ordered NaAl0.5In0.5Si2O6 (C2, No. 5) / PBE0 (remark: doubtful: it includes the strain energy of another functional's geometry) / NaInSi2O6–NaAlSi2O6 mixing energy (C2/c endmembers as reference): 10.83 meV/atom